{"formula": "KTlS", "sg": "P21/m", "case": "(100) surface, 11.1 Å film", "xc": "GGA-PBEsol", "VBM depth below vacuum [eV]": 3.40}
{"formula": "TeAsI", "sg": "P2₁/m", "case": "two-dimensional structure, 4 layers", "xc": "PBEsol+D3(BJ)", "VBM depth below vacuum [eV]": 5.40}
{"formula": "MgZn₂P₂(11-20) slab", "sg": "P-3m1", "case": "3.9 Å film", "xc": "HISS", "VBM depth below vacuum [eV]": 5.63}
{"formula": "CaB2C2", "sg": "I4/mcm", "case": "(100) surface, 8.0 Å film", "xc": "r²SCAN", "VBM depth below vacuum [eV]": 5.18}
{"formula": "Cs₂BeO₂(010) slab", "sg": "C2/m", "case": "8.8 Å film", "xc": "GGA-PBEsol", "VBM depth below vacuum [eV]": 3.21}
{"formula": "CuGeO₃ (copper metagermanate)", "case": "two-dimensional structure", "xc": "GGA-PBEsol", "VBM depth below vacuum [eV]": 6.33}
{"formula": "KTlCl₄(001) slab", "sg": "I4₁/a", "case": "11.3 Å film", "xc": "PBEsol+D3(BJ)", "VBM depth below vacuum [eV]": 7.51}
{"formula": "Sn4GeS5Se5", "sg": "Cm", "case": "sheet, 2 layers", "xc": "HSE06+D3", "remark": "doubtful", "VBM depth below vacuum [eV]": 6.82}